Simulation summary

At the ωB97M-V//r²SCAN+rVV10 level, the reaction N-SiH(NMe2)2* + N2H4 → N-SiH(NMe2)(NHNH2)* + HNMe2 (co-reactant's ligand exchange; following N-H* + SiH(NMe2)3 → N-SiH(NMe2)2* + HNMe2; the grafted Si is bonded to one NH of the surface) on β-Si3N4(0001) with 6.0 NH2 and 6.0 NH per nm² (1.50 nm² cell) (remark: not checked against measurements) shows an adsorption energy before reaction (negative if bound) of -0.50 eV, a reaction energy (from the separated reactants to the separated products) of 0.18 eV, a reaction energy (from the separated reactants to the separated products, at the best site found) of -0.01 eV, a reaction energy (from the separated reactants to the adsorbed products, before desorption) of -0.23 eV and a desorption energy of the gaseous product of 0.41 eV.
According to r²SCAN + spin-orbit coupling, hexagonal Ba-Ni-Al compound BaNi$_2$Al$_9$ (#191) (r2SCAN-relaxed structure) has a product ρλ of resistivity and mean free path (constant mean free path, along a) of 20.2 ×10⁻¹⁶ Ω m², a product ρλ of resistivity and mean free path (constant mean free path, along c) of 16.2 ×10⁻¹⁶ Ω m² and a product ρλ of resistivity and mean free path (constant mean free path, from the conductivity's mean over directions) of 18.7 ×10⁻¹⁶ Ω m².
According to harmonic transition-state theory on RPBE//rev-vdW-DF2, SiH$_2$CH$_2$CHCH$_2$(a) → CH$_2$CHCH$_2$(a) + SiH$_2$(a), CoSi$_2$(110), Co/Si termination (remark: the barrier may be too low, as DFT didn't follow the whole path; a much lower path may exist) has a log10 of the forward rate constant in s⁻¹ (200 °C) of 4.1, a log10 of the forward rate constant in s⁻¹ (300 °C) of 5.9, a log10 of the forward rate constant in s⁻¹ (400 °C) of 7.3 and a log10 of the backward rate constant in s⁻¹ (300 °C, per site at unit coverages) of 7.3.
According to RPBE on rescaled rev-vdW-DF2 geometries, Pt in place of one Al atom 2.3 Å below the Al-terminated θ-CuAl2(001) surface (remark: the same calculation in rev-vdW-DF2 missed its lab check on pure metals) has a substitution energy (Pt taken from solid Pt, Al returned to solid Al) of -1.12 eV and a segregation energy (from the like site 4.7 Å deep, negative if this site is favored) of -0.09 eV.
According to harmonic transition-state theory on rev-vdW-DF2, splitting of Al(CH$_3$)$_3$* into Al(CH$_3$)$_2$* and CH$_3$* on the (110) face of molybdenum with preadsorbed fluorine at 7.1 × 10¹⁴ cm⁻² (cell cross-section 1.12 nm^2) (remark: this method missed its lab check on clean surfaces' barriers; the layer rearranges into a higher form than its reference, and a lower one may exist; no saddle, as the path falls straight to the products; may be too fast, as any rise to the separated fragments isn't counted) has a log10 of the forward rate constant in s⁻¹ (200 °C) of 12.6, a log10 of the forward rate constant in s⁻¹ (300 °C) of 12.7, a log10 of the forward rate constant in s⁻¹ (400 °C) of 12.8 and a log10 of the reaction probability per collision from the gas (300 °C, if the layer doesn't block it) of 0.0.
At the PBE0-D3(BJ) level, gaseous Li(NEt2) shows a Li-N distance (centre to ligand) of 1.752 Å, an intrinsic atomic orbital charge on the central Li of 0.88 e and a Bader charge on the central Li of 0.90 e.
According to harmonic transition-state theory on RPBE//rev-vdW-DF2, CH$_3$CH(CH$_3$)CH$_3$(ads) → CH$_3$CH(CH$_2$)CH$_3$(ads) + H(ads) on RhAl(110) with mixed Al/Rh termination (remark: the reactant is unbound in this method, so this means little) has a log10 of the forward rate constant in s⁻¹ (200 °C) of 2.5, a log10 of the forward rate constant in s⁻¹ (300 °C) of 4.2 and a log10 of the forward rate constant in s⁻¹ (400 °C) of 5.5.
At the r2SCAN level, Ni at the Σ11 (113)[1-10] symmetric tilt grain boundary in fcc Rh (substituting on the most open Rh site, one solute atom per 0.84 nm²) (remark: this method missed its lab check) shows a segregation energy from a substitutional site in bulk Rh (negative if bound) of 0.05 eV.
At the PBEsol on HSE06 geometries level, Cu on Zn's site in wurtzite ZnO (P63mc) (charge 0, spin 1/2, about Cs symmetry, nucleus: Zn with 4 O at 1.96 to 1.99 Å, 3.17 Å from the atom with the most spin, mean of 2 alike) (remark: not a gapped ground state in this method; its structure isn't quite that of the measured centre; the isotropic part lacks core polarization) shows an isotropic ⁶⁷Zn hyperfine coupling a of -2.23 MHz and an axial ⁶⁷Zn hyperfine coupling b (A∥ = a + 2b) of -0.62 MHz.
At the r2SCAN level, a Co interstitial in 4H-SiC (net spin moment: 2 μB for charge +1, 1 μB for charge 0, metastable defect configuration for charge 0) (remark: one charge is never the lowest (negative U); one vibration describes it poorly; from an extrapolated curve; such barriers missed their lab check, and real ones can be far lower) shows a classical capture barrier from the configuration-coordinate curves (electron capture at charge +1) of 0.01 eV, a Marcus capture barrier (electron capture at charge +1) of 0.00 eV and a Marcus capture barrier (hole capture at charge 0) of 0.14 eV.
According to TASK, W on Ga's site with added H near the interface of amorphous Al2O3 on amorphous InGa3Zn2O8 (0.6 Å into the amorphous InGa3Zn2O8 from interface 1) (remark: one site in one model; one charge is only metastable; the passivant doesn't stay bonded at the defect; includes a wider rearrangement of the stack; an unsure charge correction; the same calculation in HSE06 missed its lab check) has a transition level above valence band of amorphous InGa3Zn2O8 (+4/+3) of 4.50 eV.
At the r²SCAN+rVV10 level, the reaction MoCp2H2 → MoH(C5H5)2* + H* (MoCp2H2 = bis(cyclopentadienyl)dihydridomolybdenum) on amorphous Al2O3 with 7.2 OH per nm² (1.11 nm² cell) (remark: this method missed its lab check on barriers; one patch of a glass that a learned potential made; the slab has a lower form) shows an activation barrier (from the adsorbed state) of 2.05 eV and a transition-state energy (relative to the separated reactants) of 0.92 eV.
According to r2SCAN, (10$\bar{1}$0) cleavage through a layer of substitutional P on N sites in hexagonal aluminum nitride (AlN) (#186) (WZ phase, P coverage of the plane 1.62 nm⁻² = 1 per 4 primitive surface cells, cell charge q = 0, interlayer distance at the cut 1.79 Å, both surfaces Al–N terminated) (remark: not checked against measurements) has a change in the rigid work of separation per P atom (from the pure crystal's) of -1.81 eV, a peak traction (in rigid separation) of 42.0 GPa and a relative change in the peak traction (from the pure crystal's) of -5.6 %.
According to PBE0-D3(BJ) on r²SCAN+rVV10 geometries, one HCl molecule in methylated silica glass (SiCOH) with equal numbers of methyl groups and Si atoms (simulation cell Si$_{22}$C$_{22}$O$_{33}$H$_{66}$) (min.-energy site, 1 cell, d(center–nearest atom) = 2.51 Å in pristine glass, min. contact d(H···O) = 1.82 Å) (remark: not checked against measurements; the glass is a bond-switching model) has a solution energy (from the free gas, negative if bound) of -0.40 eV.
At the HSE06+D3(BJ)//r²SCAN+rVV10 level, an isolated Ru adatom on clean m-HfO$_2$($\bar{1}$11) (prior to any reaction with the substrate) (remark: the same calculation in r2SCAN+rVV10 missed its lab check; rests on an intact structure that is metastable against reacting with the surface; the program warned about an electronic state) shows a binding energy against the free atom (positive if bound) of 2.22 eV.
At the HISS level, the N_O defect in melt-quenched amorphous InGaZnO$_4$ (quench rate: 270 K/ps) (average over sites, Fermi energy at the conduction band bottom, with respect to ½N$_2$ and ½O$_2$) (remark: a learned potential made the glass; not checked against measurements, and a related check on crystals missed) shows a formation energy (charge +1) of 6.23 eV and a formation energy (charge -1) of 3.66 eV.